Compound  Symmetry  Functional  Result
YPdTeO6  P-31c  r2SCAN shifted to the HSE06 gap  calculated onset above band gap 0.09 eV; onset of direct absorption at 10 per μm 2.29 eV; direct absorption at 589 nm 0.00 per μm; efficiency of an ideal solar cell 0.5 μm thick by direct absorption 12.3 %
Fr2TlFeO4  #82  r2SCAN+U shifted to the HSE06 gap  calculated onset above band gap 0.13 eV; onset of direct absorption at 10 per μm 2.92 eV; direct absorption at 589 nm 0.00 per μm; efficiency of an ideal solar cell 0.5 μm thick by direct absorption 8.1 %
Hg3O2(SO4)  #152  r2SCAN+rVV10 shifted to the HSE06 gap  calculated onset above band gap 0.52 eV; onset of direct absorption at 10 per μm 4.48 eV; direct absorption at 589 nm 0.00 per μm; efficiency of an ideal solar cell 0.5 μm thick by direct absorption 7.7 %
Cs2NiIrO6  #164  r2SCAN+U shifted to the HSE06 gap  calculated onset above band gap 0.08 eV; onset of direct absorption at 10 per μm 2.30 eV; direct absorption at 589 nm 0.00 per μm; efficiency of an ideal solar cell 0.5 μm thick by direct absorption 16.6 %
Ba2ZrVO6  #139  r2SCAN+U shifted to the HSE06 gap  calculated onset above band gap 1.43 eV; onset of direct absorption at 10 per μm 4.29 eV; direct absorption at 589 nm 0.00 per μm; efficiency of an ideal solar cell 0.5 μm thick by direct absorption 1.5 %
CsHgIrF6  #149  r2SCAN shifted to the HSE06 gap + SOC  calculated onset above band gap 0.17 eV; onset of direct absorption at 10 per μm 2.21 eV; efficiency of an ideal solar cell 0.5 μm thick by direct absorption 19.8 %
LiAgCuF6  #15  r2SCAN shifted to the HSE06 gap  calculated onset above band gap 0.09 eV; onset of direct absorption at 10 per μm 2.95 eV; direct absorption at 589 nm 0.00 per μm; efficiency of an ideal solar cell 0.5 μm thick by direct absorption 7.8 %
Mn3Cr(PO4)6  R3  r2SCAN+U shifted to the HSE06 gap  calculated onset above band gap 0.01 eV; onset of direct absorption at 10 per μm 1.14 eV; direct absorption at 589 nm 13 per μm; efficiency of an ideal solar cell 0.5 μm thick by direct absorption 31.5 %
Zn3As2  P42/nmc  r2SCAN shifted to the HSE06 gap  calculated onset above band gap 0.54 eV; onset of direct absorption at 10 per μm 1.91 eV; direct absorption at 589 nm 24 per μm; efficiency of an ideal solar cell 0.5 μm thick by direct absorption 13.3 %
Ca5P4  #64  r2SCAN shifted to the HSE06 gap  calculated onset above band gap 0.52 eV; onset of direct absorption at 10 per μm 2.80 eV; direct absorption at 589 nm 2.5 per μm; efficiency of an ideal solar cell 0.5 μm thick by direct absorption 17.1 %
NaSnSbTe3  #156  r2SCAN+rVV10 shifted to the HSE06 gap  calculated onset above band gap 0.20 eV; onset of direct absorption at 10 per μm 1.24 eV; direct absorption at 589 nm 71 per μm; efficiency of an ideal solar cell 0.5 μm thick by direct absorption 22.2 %
Tl2CrNpO8  Cmmm  r2SCAN shifted to the HSE06 gap  calculated onset above band gap 0.56 eV; onset of direct absorption at 10 per μm 3.52 eV; direct absorption at 589 nm 0.00 per μm; efficiency of an ideal solar cell 0.5 μm thick by direct absorption 5.5 %
Bi2ZnCrO6  Cm  r2SCAN+U shifted to the HSE06 gap  calculated onset above band gap 0.06 eV; onset of direct absorption at 10 per μm 3.00 eV; direct absorption at 589 nm 0.00 per μm; efficiency of an ideal solar cell 0.5 μm thick by direct absorption 10.0 %
Na2BaCeBr8  #10  r2SCAN+rVV10 shifted to the HSE06 gap  calculated onset above band gap 0.32 eV; onset of direct absorption at 10 per μm 2.72 eV; direct absorption at 589 nm 1.5 per μm; efficiency of an ideal solar cell 0.5 μm thick by direct absorption 21.7 %
CaZn3V4O12  #2  r2SCAN+U shifted to the HSE06 gap  calculated onset above band gap 0.20 eV; onset of direct absorption at 10 per μm 2.45 eV; direct absorption at 589 nm 0.00 per μm; efficiency of an ideal solar cell 0.5 μm thick by direct absorption 15.5 %
C6H8Cu2Mo3N6O10  #2  r2SCAN+rVV10 shifted to the HSE06 gap  calculated onset above band gap 0.00 eV; onset of direct absorption at 10 per μm 2.92 eV; direct absorption at 589 nm 0.00 per μm; efficiency of an ideal solar cell 0.5 μm thick by direct absorption 8.5 %
CaHfS3  Pnma  r2SCAN shifted to the HSE06 gap  calculated onset above band gap 0.15 eV; onset of direct absorption at 10 per μm 2.73 eV; direct absorption at 589 nm 0.00 per μm; efficiency of an ideal solar cell 0.5 μm thick by direct absorption 12.6 %
Sr2FeN2  C2/m  r2SCAN shifted to the HSE06 gap  calculated onset above band gap 0.26 eV; onset of direct absorption at 10 per μm 2.32 eV; direct absorption at 589 nm 5.4 per μm; efficiency of an ideal solar cell 0.5 μm thick by direct absorption 23.1 %
beta-Ag2HgI4  -  r2SCAN shifted to the HSE06 gap + SOC  calculated onset above band gap 0.05 eV; onset of direct absorption at 10 per μm 2.84 eV; direct absorption at 589 nm 2.4 per μm; efficiency of an ideal solar cell 0.5 μm thick by direct absorption 21.9 %
Li2TaO3  #70  r2SCAN shifted to the HSE06 gap  calculated onset above band gap 0.30 eV; onset of direct absorption at 10 per μm 2.12 eV; direct absorption at 589 nm 7.1 per μm; efficiency of an ideal solar cell 0.5 μm thick by direct absorption 20.5 %
Y6C3SeS2  C2/m  r2SCAN shifted to the HSE06 gap  calculated onset above band gap 0.30 eV; onset of direct absorption at 10 per μm 1.07 eV; direct absorption at 589 nm 24 per μm; efficiency of an ideal solar cell 0.5 μm thick by direct absorption 9.1 %
orthorhombic Sr2Si  -  r2SCAN shifted to the HSE06 gap  calculated onset above band gap 0.03 eV; onset of direct absorption at 10 per μm 1.64 eV; direct absorption at 589 nm 51 per μm; efficiency of an ideal solar cell 0.5 μm thick by direct absorption 25.1 %
MoO3Cl  #1  r2SCAN+rVV10 shifted to the HSE06 gap  calculated onset above band gap 1.03 eV; onset of direct absorption at 10 per μm 3.64 eV; direct absorption at 589 nm 0.032 per μm; efficiency of an ideal solar cell 0.5 μm thick by direct absorption 4.8 %
CsBaMnS4  P21/m  r2SCAN+rVV10 shifted to the HSE06 gap  calculated onset above band gap 0.08 eV; onset of direct absorption at 10 per μm 1.66 eV; direct absorption at 589 nm 9.3 per μm; efficiency of an ideal solar cell 0.5 μm thick by direct absorption 31.5 %
C12H6O4S4  #14  r2SCAN+rVV10 shifted to the HSE06 gap  calculated onset above band gap 0.22 eV; onset of direct absorption at 10 per μm 2.06 eV; efficiency of an ideal solar cell 0.5 μm thick by direct absorption 17.2 %
Ca2PoI2  #164  r2SCAN shifted to the HSE06 gap + SOC  calculated onset above band gap 0.77 eV; onset of direct absorption at 10 per μm 3.27 eV; direct absorption at 589 nm 0.00 per μm; efficiency of an ideal solar cell 0.5 μm thick by direct absorption 2.2 %
tetragonal AgInS2  -  r2SCAN shifted to the HSE06 gap  calculated onset above band gap 0.11 eV; onset of direct absorption at 10 per μm 2.84 eV; direct absorption at 589 nm 5.8 per μm; efficiency of an ideal solar cell 0.5 μm thick by direct absorption 29.0 %
LuBi2O4Br  #123  r2SCAN shifted to the HSE06 gap  calculated onset above band gap 0.69 eV; onset of direct absorption at 10 per μm 4.38 eV; direct absorption at 589 nm 0.00 per μm; efficiency of an ideal solar cell 0.5 μm thick by direct absorption 3.4 %
Sn2SeS3  Pm  r2SCAN+rVV10 shifted to the HSE06 gap  calculated onset above band gap 0.55 eV; onset of direct absorption at 10 per μm 2.72 eV; direct absorption at 589 nm 0.50 per μm; efficiency of an ideal solar cell 0.5 μm thick by direct absorption 14.7 %
C16H14O5  #2  r2SCAN+rVV10 shifted to the HSE06 gap  calculated onset above band gap 0.13 eV; onset of direct absorption at 10 per μm 2.61 eV; direct absorption at 589 nm 0.00 per μm; efficiency of an ideal solar cell 0.5 μm thick by direct absorption 9.5 %
2H-NbS2  -  r2SCAN+rVV10 shifted to the HSE06 gap  calculated onset above band gap 0.10 eV; onset of direct absorption at 10 per μm 0.66 eV; direct absorption at 589 nm 13 per μm; efficiency of an ideal solar cell 0.5 μm thick by direct absorption 15.2 %
LiCu2TaSe4  #111  r2SCAN+rVV10 shifted to the HSE06 gap  calculated onset above band gap 0.67 eV; onset of direct absorption at 10 per μm 3.34 eV; direct absorption at 589 nm 0.00 per μm; efficiency of an ideal solar cell 0.5 μm thick by direct absorption 3.3 %